Computed values

β-Ga2O3, Pb_Ga defect, charge state 0, total spin 1/2, Ga site with CN = 6 (avg. Ga–O 2.00 Å), point group ≈ Cs
functional: DD-PBE0 on HSE06 geometries
remark: this charge is never the stable one
spin population summed over all Ga atoms: 0.02 electrons
spin population summed over all O atoms: 0.68 electrons
spin population summed over all Pb atoms: 0.30 electrons

Ga1 N1, Ir_i defect, 0 charge state, S = 1/2, symmetry close to Cs
functional: PBEsol on HSE06 geometries
spin population summed over all Ga atoms: 0.06 electrons
spin population summed over all Ir atoms: 0.43 electrons
spin population summed over all N atoms: 0.51 electrons